At the PBEsol on HSE06 geometries level, B on the Ga site next to Li on the Ga site in alpha-gallium mononitride (charge -1, spin 1/2, about C1 symmetry, nucleus: Ga with 4 N at 1.93 to 2.01 Å, 2.01 Å from the atom with the most spin) (remark: the isotropic part lacks core polarization) shows a Fermi contact term for ⁶⁹Ga of -77.2 MHz and a ⁶⁹Ga anisotropic hyperfine parameter b (A∥ = a + 2b) of -1.12 MHz.
At the HSE06 level, vanadium (V, which isn't a vacancy) on Ga's site in zinc-blende GaAs [F-43m] (charge -1, spin 3/2, about C3v symmetry, nucleus: Ga with 4 As at 2.42 to 2.46 Å, 4.15 Å from the atom with the most spin, mean of 3 alike) (remark: the isotropic part lacks core polarization) shows a Fermi contact term for ⁶⁹Ga of 66.2 MHz and a ⁶⁹Ga anisotropic hyperfine parameter b (A∥ = a + 2b) of 1.37 MHz.
According to r2SCAN on HSE06 geometries, Fe on the Ga site next to Mg on the Ga site in β-gallia (charge 0, spin 2, on the Ga site with 6 O at a mean 2.00 Å and the Ga site with 6 O at a mean 2.00 Å, about C1 symmetry, nucleus: Ga with 6 O at 1.92 to 2.11 Å, 3.06 Å from the atom with the most spin) (remark: the isotropic part lacks core polarization; in a test radical the isotropic part was over 25% off the all-electron value) has a Fermi contact term for ⁶⁹Ga of 8.28 MHz and a ⁶⁹Ga anisotropic hyperfine parameter b (A∥ = a + 2b) of 0.88 MHz.